Simulation summary

r2SCAN+rVV10 run on hydroxylated monoclinic HfO2(-111), with 2.3 terminal OH and 2.3 bridging OH per nm², surface Hf atom (bonded to 6 O and H; 1.6 Å below the adsorbate-free surface's top heavy atom; one of 2 alike) beside intact adsorbed SiH3(NiPr2), coverage 0.76 per nm² finished: shortest bond length Hf-O = 2.00 Å, longest bond length Hf-O = 2.29 Å, bond length Hf-H = 2.06 Å